First-principles data

Crystal & Symmetry & Method & Remark & Result \\
\hline
Mg$_{7}$Si$_{4}$O$_{14}$(OH)$_{2}$ & C2 & SCAN & in the model cell's axes, which needn't be the real crystal's & elastic constant C11 274 GPa; elastic constant C12 67.9 GPa; elastic constant C13 93.1 GPa; elastic constant C33 297 GPa; elastic constant C44 96.3 GPa; elastic constant C66 89.3 GPa \\
RbFeMo2O8 & P-3m1 & r2SCAN+rVV10 & - & energy of formation -2.1 eV/atom \\
pyrite-type osmium ditelluride & - & DFT-HSE06 & - & calculated least direct gap 0.66 eV \\
Sc$_{2}$Al & P6$_{3}$/mmc & DFT-HSE06 & - & energy of formation -0.4 eV/atom \\